Computed values

Crystal, measured, Method, Remark, Result
P-6m2 InSe(0001) on Fm-3m CaF2(111), -, r2SCAN+rVV10 with HSE06 band edges, -, Ev(InSe) - Ev(CaF₂) 4.02 eV; Ec(InSe) - Ec(CaF₂) -4.37 eV
NiWO₄(010)/BeO(112̄0) heterojunction, -, r2SCAN+rVV10 with HSE06 band edges, -, Ev(NiWO₄) - Ev(BeO) 0.276 eV; Ec(NiWO₄) - Ec(BeO) -5.43 eV
Fm-3m NaCl(100) on Pa-3 SrN2O6(100), -, r2SCAN+rVV10 with HSE06 band edges, -, Ev(NaCl) - Ev(SrN₂O₆) 2.24 eV; Ec(NaCl) - Ec(SrN₂O₆) 3.14 eV
Sb₂Te₃(0001)/cubic CdS(111)A heterojunction, -, r2SCAN+rVV10 with HSE06 band edges, -, Ev(Sb₂Te₃) - Ev(CdS) 0.766 eV; Ec(Sb₂Te₃) - Ec(CdS) -1.13 eV
P42/nmc ZrO2(101) on Pmn21 AgCu2PS4(010), -, r2SCAN+rVV10 with HSE06 band edges, -, Ev(ZrO₂) - Ev(AgCu₂PS₄) -2.53 eV; Ec(ZrO₂) - Ec(AgCu₂PS₄) 0.672 eV
cubic CdS(110)/TiNiSn(110) heterojunction, -, r2SCAN+rVV10 with HSE06 band edges, -, Ev(CdS) - Ev(TiNiSn) -1.51 eV; Ec(CdS) - Ec(TiNiSn) 0.00337 eV
PbTe(100)/Ca₄P₂O(001) heterojunction, -, r2SCAN+rVV10 with HSE06 band edges, -, Ev(PbTe) - Ev(Ca₄P₂O) 1.15 eV; Ec(PbTe) - Ec(Ca₄P₂O) -0.497 eV
P42/mnm CoF2(110) on P21/c TaON(11-1), -, r2SCAN+rVV10 with HSE06 band edges, -, Ev(CoF₂) - Ev(TaON) -0.0415 eV; Ec(CoF₂) - Ec(TaON) 1.85 eV
trigonal SiO₂(011̄1)/RbAu(110) heterojunction, -, r2SCAN+rVV10 with HSE06 band edges, -, Ev(SiO₂) - Ev(RbAu) -5.14 eV; Ec(SiO₂) - Ec(RbAu) 2.54 eV
Pnma SrZrO3(010) on Fm-3m MgO(100), -, r2SCAN+rVV10 with HSE06 band edges, -, Ev(SrZrO₃) - Ev(MgO) -0.345 eV; Ec(SrZrO₃) - Ec(MgO) -1.73 eV
"InGaP₂(001) [zincblende (100)]/Cu₂ZnSnS₄(001) heterojunction, lattice match 2", -, r2SCAN+rVV10 with HSE06 band edges, -, Ev(InGaP₂) - Ev(Cu₂ZnSnS₄) -0.000714 eV; Ec(InGaP₂) - Ec(Cu₂ZnSnS₄) 0.450 eV
RbHoO₂(101̄4)/CuInS₂(101) heterojunction, -, r2SCAN+rVV10 with HSE06 band edges, 4f levels left out, Ev(RbHoO₂) - Ev(CuInS₂) -0.306 eV; Ec(RbHoO₂) - Ec(CuInS₂) 3.57 eV
"R-3 NaBiO3(0001) on F-43m CdTe(111)A, fit 2", -, r2SCAN+rVV10 with HSE06 band edges, -, Ev(NaBiO₃) - Ev(CdTe) -3.13 eV; Ec(NaBiO₃) - Ec(CdTe) -1.78 eV
P-3m1 SrMg2Sb2(10-11) on Pbcn AlTaO4(010), -, r2SCAN+rVV10 with HSE06 band edges, -, Ev(SrMg₂Sb₂) - Ev(AlTaO₄) 3.70 eV; Ec(SrMg₂Sb₂) - Ec(AlTaO₄) 0.00865 eV
"tetragonal GeO₂(110)/TiO₂(110) (P4₂/mnm) heterojunction, lattice match 2", -, r2SCAN+rVV10 with HSE06 band edges, -, Ev(GeO₂) - Ev(TiO₂) -0.0885 eV; Ec(GeO₂) - Ec(TiO₂) 0.287 eV
"Si(110)/GaSb(110) heterojunction, lattice match 2", "the interface of Si with GaSb: valence band offset 0.05 eV (in size, (110) face, amorphous Si on GaSb(110), staggered gaps, photoemission), conduction band offset 0.49 eV (in size, (110) face, amorphous Si on GaSb(110), staggered gaps, photoemission)", r2SCAN+rVV10 with HSE06 band edges, -, Ev(Si) - Ev(GaSb) -0.202 eV; Ec(Si) - Ec(GaSb) 0.300 eV
K₂HgO₂(001)/CuGaSe₂(110) heterojunction, -, r2SCAN+rVV10 with HSE06 band edges, -, Ev(K₂HgO₂) - Ev(CuGaSe₂) 0.800 eV; Ec(K₂HgO₂) - Ec(CuGaSe₂) 2.72 eV
BaSrTi₂O₆(100) [perovskite (110)]/La₂Zr₂O₇(110) heterojunction, -, r2SCAN+rVV10 with HSE06 band edges, -, Ev(BaSrTi₂O₆) - Ev(La₂Zr₂O₇) 0.339 eV; Ec(BaSrTi₂O₆) - Ec(La₂Zr₂O₇) -1.90 eV
Sc₂Si₂O₇(110)/monoclinic ZrO₂(110) heterojunction, -, r2SCAN+rVV10 with HSE06 band edges, -, Ev(Sc₂Si₂O₇) - Ev(ZrO₂) -0.490 eV; Ec(Sc₂Si₂O₇) - Ec(ZrO₂) 0.694 eV
V₂O₅(001)/hexagonal MoTe₂(0001) heterojunction, -, r2SCAN+rVV10 with HSE06 band edges, -, Ev(V₂O₅) - Ev(MoTe₂) -2.23 eV; Ec(V₂O₅) - Ec(MoTe₂) -0.608 eV
hexagonal CdSe(112̄0)/t-HfO₂(001) heterojunction, -, r2SCAN+rVV10 with HSE06 band edges, -, Ev(CdSe) - Ev(HfO₂) 2.39 eV; Ec(CdSe) - Ec(HfO₂) -2.46 eV
"t-ZrO₂(001)/CuGaS₂(110) heterojunction, lattice match 2", -, r2SCAN+rVV10 with HSE06 band edges, -, Ev(ZrO₂) - Ev(CuGaS₂) -3.03 eV; Ec(ZrO₂) - Ec(CuGaS₂) 0.478 eV
CaCd₂P₂(0001)/hexagonal BN(0001) heterojunction, -, r2SCAN+rVV10 with HSE06 band edges, -, Ev(CaCd₂P₂) - Ev(BN) 2.78 eV; Ec(CaCd₂P₂) - Ec(BN) -1.12 eV
RbDyS₂(112̄0)/GeSb₂Te₄(0001) heterojunction, -, r2SCAN+rVV10 with HSE06 band edges, 4f levels left out, Ev(RbDyS₂) - Ev(GeSb₂Te₄) -1.02 eV; Ec(RbDyS₂) - Ec(GeSb₂Te₄) 1.89 eV